Calculated properties

r2SCAN+rVV10 gives AgMgIn4Se8 (R3m, rhombohedral) an ε″ (interband, 0.5 eV) of 15, an ε″ (interband, 0.75 eV) of 5.4, an ε″ (interband, 1 eV) of 3.1, an ε″ (interband, 1.25 eV) of 2.2, an ε″ (interband, 1.5 eV) of 2.1 and an ε″ (interband, 2 eV) of 2.2.